DFT results

According to rev-vdW-DF2, an overlayer of CH₃O on Al-terminated Ni₂Al₃(101̄1) (surface cell area 1.21 nm²) has a work function (0.8 per nm²) of 3.59 eV, a mean Bader charge per adsorbate (0.8 per nm²) of -0.94 e, a work function (2.5 per nm²) of 3.14 eV, a mean Bader charge per adsorbate (2.5 per nm²) of -0.95 e, a work function (4.1 per nm²) of 2.83 eV and a mean Bader charge per adsorbate (4.1 per nm²) of -0.96 e.
At the r2SCAN meta-GGA level, an unsupported (110) film with a thickness of 1.21 nm, made of Rh (space group Fm3̄m, #225) (thickness: 9 atomic layers, adsorbate: N (ordered, top side only), coverage: 9.8 atoms/nm²) (remark: this method missed its lab check on elements' work functions; magnetic here, unlike the bulk, perhaps spuriously) shows a work function (mean of the top and bottom faces) of 4.84 eV.
At the PBEsol on rescaled r2SCAN geometries level, a free-standing [110] NW (diameter 0.79 nm) of ZrAl₃ (space group I4/mmm, #139) (D0_23, 16-atom axial repeat (Al₁₂Zr₄)) (remark: this method missed its lab check on elements' work functions; run without spin, though it may be magnetic) shows a work function of 3.98 eV.
According to rev-vdW-DF2//r2SCAN+rVV10, silver (111) surface, bare before adsorption, with 6.9 × 10¹⁴ N atoms/cm² adsorbed (0.86 nm² surface cell) (remark: a rebuilt layer, which a real surface needn't reach; r2SCAN+rVV10 missed its lab check on level shifts) has a work function of 6.12 eV and a change in work function from the unmodified surface of 1.38 eV.